Pb2P2Se6 (P21/c): theory against experiment

Band gap. Experiment gives 1.88 eV. Calculations give 1.67 eV with PBE, 2.23 eV with HSE06+D3, 1.91 eV with r2SCAN+rVV10, 1.53 eV with vdW-DF2, 2.03 eV with r²SCAN, 2.32 eV with HSE06, 2.38 eV with HSE06@PBE, 1.59 eV with PBEsol and 2.24 eV with DD-RSH-CAM with spin-orbit coupling.

Density. In the lab it is 6.1 g/cm³ (monoclinic, X-ray), 6.13 g/cm³ (monoclinic, X-ray), 6.174 g/cm³ (monoclinic, X-ray) and 6.14 g/cm³. Calculations give 6.38 g/cm³ with HSE06+D3, 6.222 g/cm³ with PBEsol, 5.88 g/cm³ with r²SCAN, 5.753 g/cm³ with PBE and 6.06 g/cm³ with r2SCAN+rVV10.